Simulation summary

| formula | space group | theory | remark | magnetization M [Bohr magnetons per atom] |
|---|---|---|---|---|
| Ga7Fe8BTe8O48 | P3 | hybrid DFT (HSE06) | the magnetic order is undecided | 0.00 |
| BeGa2S4 (beryllium gallium sulfide) | I-4 | DFT-PBEsol | - | 0.00 |
| ordered MoTe1.5Se0.5 | P3m1 | rev-vdW-DF2 | - | 0.00 |
| Mg2Cd2Te3S | C2 | r2SCAN+rVV10 | - | 0.00 |
| TiNi16Si15O48 | P1 | r2SCAN+U | - | 0.00 |
| intermetallic Ca3HoPd4 | Im-3m | DFT (r2SCAN) | 4f moments left out | 0.00 |
| LuAl3C3 (lutetium aluminum carbide) | P63/mmc | r2SCAN+rVV10 | - | 0.00 |
| BaPtP | P213 | DFT (r2SCAN) | - | 0.00 |